DFT results

Within HSE, SnB2TiS6 [No. 148] ((0001) plane strained biaxially by +1%) is found to have a calculated VBM–CBM gap of 1.04 eV.

SnSi2Ge2 [No. 8] was studied in GGA-PBEsol, where its mean atomic volume equals 23.6 Å3/atom.

MgZn3S2Te2 [Amm2] was studied in PBEsol+D3(BJ) (remark: without LO-TO splitting), where its ω_max(Γ) equals 359 cm⁻¹.

Sn2S2SeTe [P3m1] was studied in TM, where its density of states within about 0.2 eV of the Fermi energy equals 0.206 states/eV per atom.

Within r²SCAN, Au2Al2Se3Te [No. 5] (P = 4 GPa) (remark: without LO-TO splitting) is found to have an ω_max(Γ) of 385 cm⁻¹.

Within r2SCAN+D3(BJ), Ba2PdO4 [No. 65] (remark: doubtful) is found to have a static dielectric constant ε_0 of 17.0.

MgHg2Se3 [Cmc21] was studied in GGA-PBEsol, where its θ_D from elastic constants equals 160.1 K.

Within LDA, InSbTeO6 [No. 149] (remark: doubtful: it relaxed to a cell whose proportions differ from the given one's by over 8%) is found to have a mean atomic volume of 15.3 Å3/atom.